amorphous In-Zn oxide (In:Zn = 2:1), In atom (neighbours O at 2.02, 2.08, 2.16 and 2.18 Å; H at 1.85 Å; nearest metal In at 3.17 Å; 1.85 Å from the defect) at an O vacancy with one H 3.1 Å away (charge -1; as H on metal; the missing O was bonded to 3 In; the metals nearest to the vacant site are In at 1.5 Å, In at 2.1 Å, In at 2.4 Å, Zn at 2.4 Å and In at 3.6 Å) by HSE06 ΔSCF on r²SCAN geometries (remark: not checked against measurements; a learned potential made the glass; it may ionize in a larger cell; metals trap two of the electrons, and in HSE06 such forms are almost never as stable as charge +1; includes a lasting rearrangement of the glass; without the cell's charged background, about 0.2 eV higher per unit of positive charge) → ΔBE(In 3d) relative to the In mean in the defect-free film -0.13 eV
cubic Y2O3 [Ia-3], Al on Y's site, on the Y site with 6 O neighbours at a mean 2.28 Å, net spin 1 μB at charge +1 and 0 μB at charge 0 by HISS (remark: such values missed their lab check) → energy released on relaxing charge state +1 from the equilibrium geometry of charge state 0 to its own 1.34 eV, Huang-Rhys parameter for charge state +1, from the relaxed geometry of charge state 0 34, effective phonon frequency ħΩ for charge state +1 in the +1/0 configuration coordinate diagram 35 meV, energy released on relaxing charge state 0 from the equilibrium geometry of charge state +1 to its own 1.42 eV, Huang-Rhys parameter for charge state 0, from the relaxed geometry of charge state +1 34, effective phonon frequency ħΩ for charge state 0 in the +1/0 configuration coordinate diagram 37 meV
SiHI2 adsorbed on Ru/Si-terminated CsCl-type RuSi(110) precovered with 6.2 CO per nm², 0.97 nm² cell by rev-vdW-DF2 (remark: this method missed its lab check on clean surfaces) → ΔE_form with HI, SiH4 and H2 gases as the energy reference -2.69 eV, change in adsorption energy relative to the clean surface (positive = weaker binding) 0.81 eV
Si–O bond cleavage in Si(OH)F2-OSiH3 (a cluster model of SiO2) by H3PO4 together with H3O⁺ in aqueous solution, 3 further explicit waters, etchant at 1 mol/L, its parts already together, associative path by r²SCAN-D4/SMD//B3LYP-D4 (remark: this method missed its lab check; the change with temperature is unreliable) → log10 of the Eyring rate constant per bond (s⁻¹) at 80 °C and 1 M preassociated etchant 1.8, log10 of the Eyring rate constant per bond (s⁻¹) at 160 °C and 1 M preassociated etchant 1.9
Mo(110) (clean), band of the bend of SiH bonded to three Mo (the higher in wavenumber of 2 such; one mode per cell) at the reacting site after the step SiH4 → SiH3* + H*, 1.1 nm² cell by r²SCAN+rVV10 (remark: such values missed their lab check in r2SCAN+rVV10; the product may have lower forms) → harm. freq. 644 cm-1, ν̃_harm with H replaced by ²H 474 cm-1
third transition state in the aqueous cleavage of the Si-O bond of Si(OH)2F-OH by F⁻ with NH4⁺, 3 further explicit waters, etchant at 1 mol/L, its parts already together, associative path; at this point: Si-O breaks and H transfer by B3LYP-D4/C-PCM → d(Si–O) for the bond to the leaving group 2.227 angstrom, unsigned wavenumber of the imaginary mode 168 cm-1
zinc-blende gallium(III) phosphide, Ga_P defect, charge -1, spin 1/2, about Cs symmetry, nucleus: P with 4 Ga at 2.35 to 2.37 Å, 3.97 Å from the atom with the most spin by DD-PBE0 on HSE06 geometries → Voronoi atomic spin population ρ 0.034 electrons
the transition state of the gas-phase protolysis Pt(CH3)3Cp + HCOOH → Pt(HCOO)(CH3)3 + CpH, singlet path by ωB97X-D3(BJ) → imag. freq. (abs. value) 1526 cm-1, sum of Hirshfeld charges on the atoms of the first reactant 0.13 e
tetragonal HfO2:Sn (P42/nmc, Sn at 6.25% of cations), clamped to the polar phase's (111) plane at 0% biaxial strain, in its own lowest orientation, one quasi-random Hf30Sn2O64 cell by GGA-PBEsol (remark: the same calculation in r2SCAN+rVV10 missed its lab check) → energy above the polar Pca2_1 film 66.9 meV per formula unit
gas-phase dissociative electron attachment e⁻ + Y(NH2)(OiPr)2 → Y(OiPr)2⁻ + NH2 by ωB97M-V//ωB97X-D3(BJ) (remark: not checked against measurements) → reaction threshold energy from thermochemistry at 0 K 3.28 eV
reduced-density amorphous SiO2, reaction Si-O + HCl → Si-Cl + H-O of one molecule with one Si-O bond, at one 1.62 Å bond picked as typical, with the attacked Si bonded to 4 O, and the leaving O to 2 Si at an angle of 123° to the bond by r²SCAN+rVV10 (remark: this method missed its lab check on reaction energies; the glass is a bond-switching model) → energy of the product minus that of the free molecule plus the empty glass 0.76 eV
sandwich of non-crystalline ZrO2 between TiN(001) slabs (oxygen content raised by 5.2 atoms per nm²), Zr atom (bonded to 5 O at 2.05 to 2.18 Å and 1 N at 2.72 Å; 2.4 Å from the defect's centre; 2.7 Å into the amorphous ZrO2 from the electrode's outer plane) at an O vacancy (1.9 Å into the amorphous ZrO2 from the electrode's outer plane) in a stack by r²SCAN ΔSCF (remark: atoms' shifts narrowly missed their lab check; one small model of the interface; a lower structure may be missing; a final state screened by an electron from the metal, up to 1 eV under the poorly screened one) → ΔE_B(Zr 3d) relative to the same atom in the defect-free system -0.46 eV